Calculated properties

Crystal  Symmetry  Method  Volume per atom [Å^3/atom]
Zn2FeF6  C2/m  r²SCAN+U  12.2